We ran PET-MAD-S 1.6 (machine-learned potential) on ordered BaPtZn0.75Cd0.25 (space group #44) and found that its incompressibility is 55 GPa.

When IrPt3 (space group #47) is calculated with DFT-r2SCAN, the incompressibility is 297 GPa.

We ran MACE-MPA-0+D3(BJ) (machine-learned potential) on ordered HgS0.8Te0.2 (space group #160) and found that its incompressibility is 49 GPa.

When ScTi3Sb2P2 (space group #156) is calculated with DFT-PBEsol, the incompressibility is 114 GPa.

We ran DFT-r2SCAN on MgTiCu2 (space group #225) and found that its incompressibility is 114 GPa.

We ran MACE-MPA-0 (machine-learned potential) on Ni6Ge2Si (space group #189) and found that its incompressibility is 180 GPa.

We ran PET-OMat-S (machine-learned potential) on CsGaSbH (space group P3m1) and found that its incompressibility is 23 GPa.

We ran PET-OMat-S (machine-learned potential) on ScPd2Cu (space group P4/mmm) and found that its incompressibility is 137 GPa.

We ran DFT-r2SCAN on Ta2WN3 (space group R32) and found that its incompressibility is 373 GPa.

We ran DFT-PBEsol on CaBi2S4 (space group #63) and found that its incompressibility is 62 GPa.

When FeCuZn6 (space group #123) is calculated with SevenNet-0 (machine-learned potential) (remark: not the ground state), the incompressibility is 104 GPa.

When Mg2CuGa3 (space group #25) is calculated with PET-OMat-S (machine-learned potential), the incompressibility is 59 GPa.

We ran MACE-MPA-0 (machine-learned potential) on ordered Cs0.5K0.5TlO (space group #8) and found that its incompressibility is 17 GPa.

We ran PET-OMAD-S (machine-learned potential) on ordered In0.5Al0.5Se (space group #12) and found that its incompressibility is 22 GPa.

When CsNO3 (space group R3m) is calculated with DFT-PBEsol, the incompressibility is 13 GPa. When CsNO3 (P31) is measured, the bulk modulus is 19.2 GPa.

When WIn2BiO8 (space group Cmmm) is calculated with PET-MAD-S 1.6 (machine-learned potential), the incompressibility is 174 GPa.